Simulation summary

- indium zinc oxide (amorphous, 1 In per 2 Zn), In atom (with a share of the trapped electrons; neighbours O at 2.11, 2.21 and 2.22 Å; nearest metal Zn at 2.61 Å; 2.76 Å from the defect) at interstitial H (charge -1; as a hydroxyl; nearest metals In at 2.5 Å, In at 2.6 Å, In at 2.8 Å, In at 2.9 Å and In at 3.3 Å): DFT (r2SCAN) (remark: a learned potential made the glass; metals trap two of the electrons, and in HSE06 such forms are almost never as stable as charge +1; includes a lasting rearrangement of the glass) gain of s electrons in the atom's sphere (relative to the same atom without the defect) 0.23
- monoclinic hafnium oxide, sodium-for-hafnium substitution (NaHf), charge -3, C1 symmetry, atom: the defect's Na, with 7 O as neighbours: RPBE at r2SCAN's lattice single-atom (Einstein) wavenumber (stiffest axis, with all other atoms held) 302 cm-1
- N(CH$_{3}$)$_{3}$ adsorbate on Al/Cu-terminated θ-phase CuAl$_{2}$(101): RPBE//rev-vdW-DF2 (remark: the same calculation in rev-vdW-DF2 missed its lab check) adsorption energy (negative if bound) -0.23 eV, formation energy (against CH4(g), NH3(g) and H2(g)) 2.94 eV
- SiO$_{2}$(101) (α-cristobalite, 4.9 single silanols/nm²), reaction O-AlMe2* + H2O2 → O-AlMe(OMe)* + H2O (oxidant's insertion; following O-H* + AlMe3 → O-AlMe2* + CH4; the grafted Al is bonded to one O and one OH of the surface), slab area 1.63 nm² per cell: r2SCAN+rVV10 change in the cell's outward dipole (after the step, with any gaseous product gone, from the surface before the step) 0.05 e Å
- second transition state in the aqueous cleavage of the Si-Si bond of SiH-Si at a corner of a ten-atom cage cut from silicon and capped with H, as on a (111) face (a cluster model of silicon) by water (helped by NH3), 3 further explicit waters, etchant at 1 mol/L, direct path with no adduct; at this point: H transfer: B3LYP-D4/C-PCM Si-Si distance (bond to the leaving group) 4.119 Å, magnitude of the imaginary frequency 943 cm-1
- wurtzite aluminum nitride (P6$_{3}$mc), vacancy-silicon pair (VAl–SiAl), overall spin moment 2 μB when the defect charge is 0, 1 μB when it is -1: HISS (remark: from an extrapolated curve; such barriers missed their lab check, and real ones can be far lower) classical capture barrier from the configuration-coordinate curves (hole capture at charge -1) 0.87 eV
- MoP (P-6m2), Ta on Mo's site: RPBE on r2SCAN geometries (remark: not checked against measurements) solution energy (against bulk Ta and bulk Mo) -0.31 eV
- bare Ru(0001), band of the antisymmetric deformation of CH3 bonded to N (mixed with the umbrella of CH3 bonded to N; the higher in wavenumber of 2 such; 15 modes per cell) at the reacting site after the step Ti(NMe2)4 → Ti(NMe2)3* + NMe2*, 1.0 nm² cell: r2SCAN+rVV10 (remark: such values missed their lab check in r2SCAN+rVV10; the product may have lower forms) harmonic wavenumber (intensity-weighted mean) 1474 cm-1, harmonic wavenumber with D in place of H 1064 cm-1
- m-HfO$_{2}$(001) on a-SiO$_{2}$, Si atom (bonded to 3 O at 1.54 to 1.55 Å; 2.6 Å from the defect's centre; 3.4 Å into the amorphous SiO2 from the interface) at an O vacancy (charge +2; 3.4 Å into the amorphous SiO2 from the interface) in a stack: HSE06 ΔSCF (remark: atoms' shifts narrowly missed their lab check; one small model of the interface; atoms move off their sites; the frozen core made Si's shifts 12% too large in test molecules) core-level Si 2p binding-energy shift (relative to the mean line inside the amorphous SiO2 without the defect) 2.71 eV
- t-phase Hf$_{0.5}$Zr$_{0.5}$O$_{2}$ (space group P42/nmc) with 6.25 cation% Sn, +2% biaxial strain relative to the polar phase's (111) plane, lowest-energy orientation for this phase, one Hf$_{15}$Zr$_{15}$Sn$_{2}$O$_{64}$ SQS cell: HSE06 on r2SCAN+rVV10 geometries (remark: the same calculation in r2SCAN+rVV10 missed its lab check; the tetragonal cell is distorted, and is tetragonal only on average) energy relative to the polar Pca21 film 25.1 meV per formula unit
- NO on CO-precovered Mo(110) (10.7 CO/nm²), cell cross-section 1.12 nm^2: optB88-vdW//rev-vdW-DF2 (remark: the same calculation in rev-vdW-DF2 missed its lab check on clean surfaces) adsorption energy (negative if bound) -2.39 eV, change in adsorption energy from the clean surface (positive if weaker) 1.42 eV
- YAG (Y3Al5O12) (Ia-3d), Ce on Y's site: DD-RSH-CAM (remark: a charge may not be stable; the carriers may be the host's own; a further charge may be stable; not checked against measurements) lowest stable charge -1 e
- (100) surface of aluminum, initially bare, with 3.1 oxygen atoms added per square nanometer, recoil ejection of O from the surface, outermost O atom with 3 O-Al bonds to the surface, 10.07 eV recoil along the outward surface normal, 1.27 nm² cell, 0 K, single trajectory: r2SCAN molecular dynamics greatest force pulling the O back 5.22 eV/Å, rise of the O at the greatest force 1.07 Å, angle of its flight from the normal (as the O comes clear) 21 degrees, kinetic energy of its lateral motion (as the O comes clear) 0.11 eV, kinetic energy of the slab (as the O comes clear) 0.74 eV, largest displacement in the slab (as the O comes clear) 1.26 Å
- a-Y$_{2}$Si$_{2}$O$_{7}$, reaction Si-O + HF → Si-F + H-O of one molecule with one Si-O bond, one bond chosen as representative, 1.67 Å long, coordination 4 O at the attacked Si and 2 Si at the leaving O, angle at that O 123°: r2SCAN+rVV10 (remark: barely checked against measurements; a learned potential made the glass; other bonds change too; probably about 0.2 eV too low, to judge by coupled cluster on molecules; the search is unsure in glasses with a metal; the highest of 2 saddles; the H passes by way of another atom; a higher saddle may lie on the way) transition-state energy (relative to the free gas and the empty glass) 1.42 eV, activation barrier (from the molecule's lowest state beside the bond) 2.46 eV
- monoclinic ZrO2 (P21/c), Si on Zr's site next to Ta on Zr's site, charge 0, spin 1/2, about C1 symmetry, nucleus: Zr with 7 O at 2.04 to 2.28 Å, 3.47 Å from the atom with the most spin: DD-PBE0 on HSE06 geometries (remark: not checked against measurements; this charge is never the stable one) quadrupole coupling eQVzz/h of ⁹¹Zr -18.4 MHz
- oxygen vacancy near the interface of (0001)-oriented GaN with HfO$_{2}$, 3.0 Å deep in a-HfO$_{2}$ on Ga-face GaN (0001), interface 1, 3 Hf neighbours: DFT (r2SCAN) (remark: one site in one model; shallow levels aren't counted; the defect moves or rebonds away from this site; a lower structure may be missing) stable charge across the gap of GaN 2 e